Simulation summary

At the rev-vdW-DF2 level, the point defect Sn_S[0] (next to 1 Mo and 2 Sn) in MoReSn₂S₈ (space group Pmm2) (24-site supercell) shows a density of states within about 0.4 eV of the Fermi level of 0.343 states/eV per atom. At the PBEsol level, the (010) face of PtPdSe₄ (space group P2₁/c) (8.7 Å thick) shows a mean distance to the nearest neighbour of 2.421 Å, a distance between the film's outermost nuclei of 6.529 Å and a shortest distance between two atoms of 2.394 Å. According to PBEsol, the (11-20) surface of LiZnSb (space group P63mc) (8.7 Å film) has an electron affinity of 3.38 eV. At the HSE06@PBE level, the (100) face of anhydrite (calcium sulfate) (10.5 Å thick) shows an ionization potential of 8.72 eV. According to r²SCAN, the point defect V_W[0] in TiWN₂ (space group Pmm2) (32-site supercell) has a calculated gap between filled and empty levels of 0.000 eV. At the PBE level, a sheet of BiSc3Se2Te3S (remark: doubtful) shows an electron affinity of 5.00 eV. At the RPBE level, the (100) face of Ga₂Ta₃ (space group P4/mbm) (6.8 Å thick) shows a density of states within about 0.2 eV of the Fermi level of 0.759 states/eV per atom. At the PBE+D3(BJ) level, a neutral Te-on-Se antisite (site 1 of 2) in In4TeSe2S (space group P3m1) (32-atom cell) shows a mean outward shift of the defect site's first shell of neighbours of 0.064 Å and a largest shift of a host atom of 0.066 Å. At the AM05 level, TaNbV₂O₁₀ (space group Pm) (remark: doubtful: it includes the strain energy of another functional's geometry) shows an energy of mixing from Ta3NbO10 and NbV3O10 in the Pm structure of 14.80 meV/atom. At the PBE level, the point defect N_O in powellite (calcium molybdate) (12.5% N-doped) shows a net spin moment of the cell of 1 μB and a largest spin moment on one atom of 0.476 μB. At the PBE level, the point defect Ga_Zn (site 2 of 2) in Mg₅Zn₃O₈ (space group P1̄) (on 1 of 6 sublattice sites) shows a lattice constant a of 3.046 Å, a lattice constant b of 6.800 Å, a lattice constant c of 8.061 Å, a mean distance from the doped site to its 6 nearest neighbours of 2.097 Å and a change in volume per atom of 1.617 %. At the optB86b-vdW level, an ultrathin sheet of Ge₂SSe (space group Pmc2₁) (3 layers thick) (remark: doubtful) shows an electron affinity of 3.60 eV. At the r²SCAN level, SnWO5 (space group Cm) (remark: doubtful) shows a hole mass (harmonic mean over directions) of 5.567 m_e. At the BLYP level, the point defect V_Ru[0] in RuCuAl₄ (space group R3̄m) (24-site supercell) shows a density of states within about 0.4 eV of the Fermi level of 0.391 states/eV per atom. At the BLYP level, the (112̄0) face of MgCdSSe (space group P3m1) (4.2 Å thick) (remark: doubtful: it includes the strain energy of another functional's geometry) shows a surface energy of 0.27 J/m2. At the PBE+U level, Au substituting for Ni in NiO (space group R-3m) (1 in 14) shows a net spin moment of the cell of 1 μB and a largest spin moment on one atom of 1.645 μB. At the optB88-vdW level, the point defect V_Mo[0] in 2H-molybdenum diselenide (space group P6₃/mmc) (molybdenum-rich, 24 atoms/cell) (remark: doubtful: it includes the strain energy of another functional's geometry) shows a formation energy of 4.63 eV. At the PBE level, the (111) face of antifluorite lithium sulfide (13.2 Å thick) shows an electron affinity of 1.07 eV. At the PBE level, Fe₃Co₂Ni (space group P4/mmm) (remark: without LO-TO splitting) shows a highest zone-center phonon of 257 cm-1. According to PBE, Ta₂NbC₃ (space group P3̄m1) has a formation energy of -0.64 eV/atom. According to PBE, the (010) face of Ti₆CN₅ (space group C2/m) (13.6 Å thick) has a surface energy of 2.59 J/m2. According to MACE-MPA-0 (machine-learned potential), InGa₃Sb₄ (space group Pmm2) has an elastic Debye temperature of 219.3 K. According to LDA, indium arsenide (space group Cmc2₁) (+1.2% biaxial strain in the (112̄0) plane) has a lattice constant a of 4.193 Å, a lattice constant b of 7.464 Å and a lattice constant c of 7.085 Å. At the PBEsol level, the (112̄0) face of WC-type niobium nitride (8.9 Å thick) shows a density of states within about 0.2 eV of the Fermi level of 0.554 states/eV per atom.